Relaxed structures from a DFT study of F on N's site at the perfect basal screw dislocation in GaN (P63mc)

They can include metastable forms and reference structures, such as a clean host or a free molecule. Learned potentials proposed many of the starting structures, and made any amorphous part.

The defect in the dipole's cell (FGa288N287, charge +2), relaxed in r2SCAN:
576
Lattice="16.6421 -15.5336 1.5917 16.5744 15.5336 -1.592 0 0 12.7345" pbc="T T T"
N 23.269 7.444 -0.704
Ga 10.374 8.064 -0.615
N 12.213 7.445 -0.466
Ga 21.432 8.1 -0.528
N 21.437 10.047 -0.499
Ga 12.224 10.659 -0.467
N 21.415 4.911 -0.437
Ga 12.222 5.493 -0.415
N 17.742 7.46 -0.413
Ga 15.901 8.091 -0.398
N 15.904 10.04 -0.392
Ga 17.743 10.683 -0.393
Ga 21.346 2.994 -0.308
N 15.908 4.863 -0.32
Ga 17.738 5.515 -0.336
N 17.737 12.632 -0.313
Ga 15.903 13.264 -0.28
N 12.204 2.262 -0.189
N 17.727 2.274 -0.159
Ga 15.887 2.915 -0.158
N 15.924 -0.32 0.127
N 21.377 -0.321 0.12
Ga 17.741 0.329 0.097
Ga 12.237 0.317 0.175
N 3.86 2.278 0.216
Ga 29.746 2.913 0.202
N 17.765 -2.904 0.321
Ga 15.92 -2.271 0.294
N 12.243 -2.918 0.385
Ga 21.452 -2.281 0.418
N 10.428 -0.322 0.374
N 26 2.238 0.357
Ga 10.41 -2.265 0.528
N 10.401 -5.498 0.648
Ga 7.609 2.905 0.566
N 7.612 4.858 0.62
Ga 26.044 5.495 0.613
Ga 23.297 -4.888 0.667
N 23.3 -2.891 0.686
Ga 6.7 -4.841 0.931
N 24.211 4.823 0.944
Ga 24.201 8.095 0.867
N 27.024 -5.512 0.965
N 6.691 -2.889 0.963
Ga 24.224 2.876 0.952
Ga 9.444 5.485 0.973
N 9.433 7.445 0.966
Ga 27.031 -2.289 1.112
N 20.504 7.464 1.082
Ga 13.141 8.078 1.133
N 13.144 10.031 1.128
Ga 20.507 10.684 1.111
N 28.856 -2.917 1.238
Ga 4.856 -2.266 1.177
N 9.392 2.251 1.242
N 13.15 4.857 1.2
Ga 20.498 5.525 1.174
N 14.981 7.45 1.194
Ga 18.663 8.1 1.172
N 18.668 10.046 1.188
Ga 14.985 10.67 1.204
N 27.007 -0.326 1.343
Ga 6.644 0.354 1.322
N 20.488 2.277 1.336
N 18.67 4.87 1.259
Ga 14.983 5.5 1.26
N 14.981 12.622 1.297
Ga 18.663 13.269 1.286
N 4.838 -0.316 1.398
Ga 28.877 0.314 1.45
N 14.97 2.268 1.448
Ga 13.133 2.909 1.393
Ga 18.645 2.925 1.41
N 32.537 -0.32 1.477
Ga 1.153 0.328 1.493
N 14.997 -13.267 1.737
N 18.702 -0.315 1.709
Ga 14.993 0.32 1.7
Ga 20.516 0.35 1.708
Ga 18.68 -12.613 1.762
N 13.173 -0.324 1.781
N 28.808 2.256 1.79
Ga 4.794 2.927 1.848
N 18.693 -10.661 1.919
Ga 15.012 -10.032 1.926
N 15.005 -2.912 1.901
Ga 13.165 -2.273 1.95
Ga 18.683 -2.27 1.902
Ga 26.998 2.935 1.921
N 13.172 -10.678 1.989
Ga 20.531 -10.026 2.007
N 15.002 -8.083 1.994
Ga 18.687 -7.444 2.012
N 18.694 -5.489 2
Ga 15.002 -4.861 1.991
N 20.531 -2.9 2.011
Ga 9.443 0.32 1.957
N 6.59 2.247 2.032
N 20.529 -8.073 2.101
Ga 13.164 -7.446 2.058
N 13.167 -5.5 2.071
Ga 20.528 -4.864 2.078
N 9.46 -8.094 2.226
N 9.462 -2.904 2.161
N 26.989 4.855 2.169
Ga 6.661 5.486 2.203
Ga 24.238 -7.461 2.315
N 24.246 -5.48 2.298
Ga 9.47 -4.851 2.252
Ga 24.26 -2.568 2.311
F 24.426 -0.513 2.334
N 7.633 -5.491 2.5
Ga 7.64 -2.251 2.544
Ga 23.278 5.493 2.545
N 23.273 7.438 2.478
Ga 26.115 -4.915 2.555
N 10.389 4.852 2.603
Ga 10.374 8.063 2.578
N 26.096 -2.939 2.667
N 23.253 2.135 2.686
N 12.214 7.445 2.718
Ga 21.436 8.099 2.656
N 21.439 10.045 2.685
Ga 12.229 10.651 2.721
N 3.924 -2.9 2.769
N 7.687 -0.309 2.76
Ga 10.376 2.905 2.832
N 21.449 4.849 2.751
Ga 12.222 5.493 2.769
Ga 17.74 5.508 2.846
N 17.743 7.455 2.769
Ga 15.902 8.088 2.786
N 15.906 10.038 2.792
Ga 17.745 10.68 2.791
Ga 29.794 -2.281 2.856
Ga 21.428 2.905 2.888
N 15.909 4.861 2.863
N 17.74 12.63 2.871
Ga 15.906 13.263 2.906
N 29.791 -0.327 3.032
Ga 3.904 0.341 3.039
Ga 26.348 0.393 3.012
N 12.204 2.262 2.993
N 17.729 2.269 3.019
Ga 15.89 2.913 3.023
N 2.079 -0.315 3.06
Ga 31.626 0.321 3.088
N 17.756 -13.26 3.331
Ga 15.928 -12.619 3.342
N 15.931 -0.321 3.306
N 21.501 -0.339 3.344
Ga 17.752 0.325 3.271
Ga 12.236 0.317 3.357
N 3.86 2.277 3.4
Ga 29.752 2.915 3.391
N 15.932 -10.671 3.505
Ga 17.77 -10.028 3.516
N 17.767 -2.906 3.5
Ga 15.922 -2.272 3.476
N 26.044 2.242 3.541
N 21.461 -10.653 3.601
Ga 12.255 -10.027 3.603
N 17.766 -8.077 3.597
Ga 15.925 -7.445 3.586
N 15.928 -5.495 3.584
Ga 17.763 -4.86 3.582
N 12.243 -2.919 3.567
Ga 21.452 -2.296 3.608
N 10.428 -0.323 3.557
Ga 23.243 0.38 3.618
N 12.235 -8.084 3.658
Ga 21.455 -7.458 3.71
N 21.457 -5.499 3.69
Ga 12.24 -4.864 3.668
Ga 10.41 -2.266 3.712
Ga 7.608 2.904 3.75
Ga 10.397 -7.446 3.803
N 10.4 -5.5 3.83
N 7.611 4.856 3.805
Ga 26.059 5.501 3.803
N 23.3 -8.085 3.886
Ga 23.292 -4.912 3.893
N 23.281 -2.934 3.881
Ga 24.203 8.093 4.05
Ga 6.702 -4.841 4.115
N 6.691 -2.89 4.146
Ga 24.244 2.909 4.15
N 24.225 4.835 4.125
N 27.025 -5.512 4.163
Ga 9.444 5.481 4.159
N 9.434 7.437 4.152
Ga 27.05 -2.303 4.317
Ga 20.505 5.507 4.342
N 20.507 7.451 4.256
Ga 13.141 8.077 4.319
N 13.146 10.028 4.317
Ga 20.508 10.684 4.294
N 28.87 -2.931 4.421
Ga 4.856 -2.267 4.361
N 9.392 2.25 4.425
N 13.149 4.857 4.383
N 18.672 4.865 4.439
Ga 14.982 5.499 4.442
N 14.98 7.449 4.377
Ga 18.666 8.094 4.353
N 18.669 10.042 4.372
Ga 14.986 10.668 4.389
Ga 6.644 0.353 4.505
N 20.482 2.255 4.515
N 14.985 12.618 4.482
Ga 18.664 13.269 4.471
N 27.116 -0.356 4.553
N 4.838 -0.317 4.581
N 14.968 2.267 4.627
Ga 13.132 2.909 4.575
Ga 18.647 2.919 4.584
N 32.542 -0.32 4.664
Ga 1.157 0.328 4.678
Ga 28.93 0.315 4.673
N 15.002 -13.266 4.92
Ga 18.68 -12.612 4.945
N 18.692 -0.325 4.886
Ga 14.992 0.319 4.877
Ga 20.501 0.326 4.887
N 13.173 -0.325 4.962
N 28.829 2.258 4.982
Ga 4.794 2.926 5.032
N 18.693 -10.662 5.103
Ga 15.015 -10.031 5.11
N 15.005 -2.912 5.082
Ga 13.165 -2.273 5.132
Ga 18.681 -2.278 5.086
Ga 9.442 0.32 5.14
N 13.174 -10.677 5.172
Ga 20.531 -10.026 5.193
N 15.003 -8.083 5.178
Ga 13.165 -7.445 5.243
Ga 18.687 -7.445 5.197
N 18.691 -5.491 5.184
Ga 15.003 -4.861 5.174
N 20.526 -2.906 5.199
N 24.327 -0.332 5.187
N 6.59 2.246 5.216
Ga 27.017 2.92 5.154
N 20.529 -8.074 5.29
N 13.167 -5.5 5.254
Ga 20.525 -4.866 5.266
N 9.462 -2.904 5.344
N 9.464 -8.092 5.411
Ga 9.471 -4.851 5.435
N 26.995 4.85 5.356
Ga 6.661 5.485 5.389
Ga 24.239 -7.468 5.507
N 24.248 -5.506 5.488
Ga 24.261 -2.287 5.461
N 7.634 -5.492 5.683
Ga 26.087 -4.878 5.74
Ga 7.64 -2.252 5.728
Ga 23.27 5.498 5.73
N 23.271 7.442 5.659
N 26.074 -2.918 5.846
N 10.388 4.85 5.788
Ga 10.37 8.073 5.759
Ga 21.433 8.097 5.833
N 7.687 -0.31 5.943
N 23.201 2.222 5.854
N 21.433 4.869 5.934
N 12.21 7.447 5.902
N 21.438 10.044 5.867
Ga 12.218 10.658 5.903
N 3.925 -2.9 5.952
Ga 29.798 -2.286 6.046
Ga 10.376 2.905 6.016
N 15.907 4.862 6.045
Ga 12.22 5.494 5.952
Ga 17.738 5.509 6.024
N 17.743 7.455 5.95
Ga 15.902 8.088 5.969
N 15.906 10.037 5.977
Ga 17.745 10.68 5.973
Ga 26.087 0.321 6.103
Ga 21.396 2.928 6.07
N 17.741 12.629 6.054
Ga 15.907 13.262 6.091
N 2.081 -0.315 6.245
N 29.817 -0.336 6.239
Ga 3.905 0.342 6.223
N 12.203 2.261 6.176
N 17.723 2.269 6.195
Ga 15.886 2.914 6.202
Ga 31.638 0.321 6.284
Ga 17.739 0.325 6.445
N 17.758 -13.259 6.516
Ga 15.931 -12.618 6.527
N 15.922 -0.323 6.486
N 21.45 -0.325 6.537
Ga 12.235 0.316 6.538
Ga 23.247 0.348 6.59
N 3.861 2.277 6.584
Ga 29.76 2.915 6.585
N 15.933 -10.67 6.689
Ga 17.771 -10.027 6.701
N 17.763 -2.908 6.685
Ga 15.92 -2.273 6.659
N 10.427 -0.323 6.739
N 26.007 2.244 6.717
N 21.461 -10.655 6.785
Ga 12.259 -10.028 6.789
N 12.237 -8.085 6.842
N 17.766 -8.077 6.782
Ga 15.926 -7.445 6.77
N 15.927 -5.496 6.768
Ga 17.762 -4.861 6.766
N 12.243 -2.919 6.75
Ga 21.457 -2.286 6.791
Ga 21.462 -7.448 6.895
N 21.468 -5.488 6.872
Ga 12.241 -4.863 6.851
Ga 10.41 -2.266 6.894
Ga 7.609 2.903 6.935
Ga 10.4 -7.443 6.988
N 10.401 -5.497 7.014
N 23.297 -2.894 7.032
N 7.612 4.855 6.989
Ga 26.055 5.504 6.987
N 23.3 -8.09 7.074
Ga 23.305 -4.861 7.052
Ga 24.202 8.096 7.232
N 27.017 -5.503 7.339
Ga 6.701 -4.842 7.297
N 6.691 -2.89 7.329
Ga 24.223 2.929 7.308
N 24.218 4.858 7.307
Ga 9.443 5.486 7.34
N 9.43 7.443 7.334
N 20.502 7.465 7.439
Ga 4.856 -2.267 7.545
Ga 27.034 -2.278 7.485
Ga 20.491 5.525 7.521
Ga 13.139 8.081 7.501
Ga 18.661 8.1 7.535
N 13.143 10.031 7.497
Ga 20.507 10.685 7.476
N 28.858 -2.925 7.603
N 9.393 2.249 7.61
N 13.147 4.858 7.566
N 18.661 4.873 7.622
Ga 14.98 5.501 7.624
N 14.979 7.451 7.56
N 18.667 10.046 7.556
Ga 14.982 10.671 7.57
N 27.049 -0.33 7.669
Ga 6.645 0.353 7.69
N 20.456 2.277 7.7
N 14.978 12.621 7.664
Ga 18.663 13.269 7.654
N 4.839 -0.317 7.766
Ga 28.868 0.315 7.829
N 14.966 2.268 7.809
Ga 13.13 2.91 7.757
Ga 18.624 2.929 7.766
N 32.55 -0.322 7.855
Ga 1.16 0.329 7.865
Ga 20.455 0.347 8.041
N 15.009 -13.265 8.108
Ga 18.682 -12.611 8.13
N 13.168 -0.325 8.145
N 18.662 -0.323 8.067
Ga 14.986 0.32 8.059
N 28.811 2.26 8.16
Ga 4.795 2.928 8.216
N 18.695 -10.66 8.287
Ga 15.017 -10.03 8.295
N 15.003 -2.913 8.266
Ga 13.164 -2.273 8.316
Ga 18.679 -2.277 8.269
Ga 9.444 0.32 8.324
Ga 26.99 2.909 8.317
N 13.178 -10.675 8.358
Ga 20.532 -10.022 8.375
N 15.004 -8.082 8.362
Ga 13.165 -7.446 8.428
Ga 18.69 -7.443 8.38
N 13.166 -5.5 8.439
N 18.694 -5.489 8.367
Ga 15.002 -4.862 8.357
Ga 20.53 -4.861 8.446
N 20.527 -2.9 8.384
N 24.322 -0.323 8.354
N 6.59 2.246 8.4
N 20.531 -8.07 8.472
N 9.463 -2.903 8.528
N 26.99 4.847 8.538
N 9.464 -8.087 8.593
Ga 9.471 -4.85 8.618
Ga 24.252 -2.272 8.639
Ga 6.662 5.488 8.569
Ga 24.237 -7.452 8.685
N 24.243 -5.487 8.663
N 23.268 7.453 8.843
N 7.634 -5.49 8.866
Ga 26.085 -4.865 8.917
Ga 7.64 -2.251 8.911
Ga 23.264 5.512 8.911
Ga 10.37 8.075 8.937
N 26.07 -2.906 9.027
N 23.174 2.302 9.012
N 10.389 4.851 8.97
Ga 21.43 8.105 9.017
N 3.924 -2.899 9.136
N 7.688 -0.309 9.127
N 21.42 4.898 9.116
Ga 12.221 5.495 9.136
N 12.21 7.448 9.085
N 17.74 7.461 9.134
N 21.437 10.05 9.05
Ga 12.218 10.661 9.083
Ga 29.788 -2.278 9.221
Ga 10.377 2.905 9.2
Ga 21.36 2.97 9.246
N 15.902 4.864 9.229
Ga 17.732 5.516 9.208
Ga 15.899 8.092 9.152
N 15.904 10.041 9.159
Ga 17.742 10.683 9.156
N 17.736 12.632 9.237
Ga 26.063 0.316 9.265
Ga 15.901 13.264 9.271
N 2.082 -0.315 9.431
N 29.791 -0.328 9.401
Ga 3.905 0.342 9.408
N 12.205 2.262 9.361
N 17.713 2.273 9.382
Ga 15.877 2.917 9.387
Ga 31.619 0.321 9.458
Ga 23.119 0.445 9.529
Ga 17.716 0.329 9.626
N 17.76 -13.258 9.701
Ga 15.933 -12.617 9.714
N 15.907 -0.323 9.669
N 21.403 -0.312 9.706
Ga 12.237 0.317 9.724
Ga 15.917 -2.273 9.842
N 3.862 2.278 9.768
Ga 29.747 2.914 9.76
N 15.935 -10.669 9.874
Ga 17.772 -10.026 9.885
Ga 17.762 -4.861 9.947
N 12.244 -2.918 9.935
N 17.761 -2.909 9.867
N 10.428 -0.322 9.925
N 25.988 2.242 9.898
N 21.462 -10.653 9.968
Ga 12.253 -10.031 9.972
N 12.235 -8.086 10.026
N 17.767 -8.075 9.965
Ga 15.925 -7.445 9.954
N 15.927 -5.495 9.952
Ga 12.241 -4.863 10.036
Ga 21.459 -2.28 9.974
Ga 21.464 -7.444 10.077
N 21.471 -5.483 10.055
Ga 10.411 -2.265 10.079
Ga 7.609 2.905 10.117
Ga 10.399 -7.441 10.172
N 10.401 -5.495 10.198
Ga 23.307 -4.846 10.229
N 23.302 -2.872 10.232
N 7.612 4.857 10.171
Ga 26.054 5.506 10.166
N 23.301 -8.087 10.253
Ga 24.201 8.095 10.418
N 27.017 -5.502 10.517
Ga 6.701 -4.841 10.481
N 6.691 -2.889 10.513
Ga 24.221 2.946 10.477
N 24.216 4.872 10.486
Ga 9.444 5.485 10.522
N 9.432 7.442 10.515
N 20.499 7.477 10.625
Ga 4.856 -2.267 10.728
Ga 27.03 -2.274 10.662
N 13.149 4.857 10.75
Ga 20.484 5.543 10.708
N 14.98 7.452 10.745
Ga 13.14 8.081 10.684
Ga 18.658 8.105 10.72
N 13.143 10.033 10.679
N 18.665 10.05 10.739
Ga 20.506 10.685 10.661
N 28.856 -2.922 10.785
N 27.041 -0.326 10.847
N 9.393 2.251 10.793
N 18.658 4.88 10.806
Ga 14.981 5.502 10.811
Ga 14.983 10.672 10.754
N 14.975 12.624 10.848
Ga 18.662 13.269 10.837
N 4.84 -0.317 10.95
Ga 6.645 0.354 10.873
N 20.446 2.289 10.882
Ga 13.132 2.91 10.944
N 32.536 -0.32 11.034
Ga 1.152 0.328 11.047
Ga 28.858 0.317 10.997
N 14.969 2.269 10.999
Ga 18.613 2.937 10.951
N 18.635 -0.326 11.245
Ga 20.405 0.36 11.213
N 15 -13.265 11.289
Ga 18.682 -12.611 11.314
N 13.172 -0.324 11.332
Ga 14.991 0.321 11.25
N 28.804 2.26 11.341
Ga 4.795 2.928 11.399
N 13.174 -10.677 11.542
N 18.695 -10.66 11.471
Ga 15.013 -10.031 11.478
N 15.003 -8.083 11.546
Ga 15.002 -4.861 11.542
N 15.005 -2.911 11.452
Ga 13.165 -2.272 11.501
Ga 18.674 -2.278 11.451
Ga 9.444 0.32 11.508
Ga 26.981 2.906 11.488
Ga 20.532 -10.022 11.557
Ga 13.164 -7.447 11.611
Ga 18.688 -7.442 11.563
N 13.166 -5.501 11.623
N 18.692 -5.488 11.551
Ga 20.527 -4.862 11.624
N 20.526 -2.901 11.564
N 6.591 2.247 11.583
N 20.53 -8.069 11.652
N 9.462 -2.903 11.712
N 24.395 -0.357 11.735
N 26.984 4.843 11.721
N 9.464 -8.085 11.776
N 24.247 -5.489 11.841
Ga 9.47 -4.851 11.803
Ga 24.273 -2.273 11.847
Ga 6.662 5.488 11.753
Ga 24.238 -7.457 11.863
N 7.633 -5.49 12.051
Ga 26.092 -4.875 12.099
Ga 7.64 -2.251 12.095
Ga 23.268 5.499 12.1
N 26.085 -2.92 12.218
N 23.167 2.348 12.165
N 10.389 4.853 12.154
N 3.923 -2.899 12.319
N 7.689 -0.309 12.311
Ga 29.785 -2.281 12.401
Ga 10.377 2.906 12.383
Ga 26.073 0.322 12.461
Ga 23.004 0.499 12.502
N 2.079 -0.315 12.611
N 29.774 -0.328 12.581
Ga 3.904 0.342 12.59
Ga 31.613 0.32 12.64
N 17.756 -13.259 12.883
Ga 15.928 -12.619 12.894
N 15.933 -10.671 13.057
Ga 17.771 -10.027 13.068
N 17.766 -8.076 13.148
Ga 15.925 -7.445 13.137
N 15.929 -5.494 13.136
Ga 17.763 -4.858 13.133
N 21.462 -10.652 13.151
Ga 12.249 -10.034 13.155
N 12.234 -8.088 13.21
N 21.462 -5.489 13.237
Ga 12.24 -4.863 13.219
Ga 21.458 -7.452 13.259
N 23.301 -8.082 13.436
Ga 10.397 -7.444 13.356
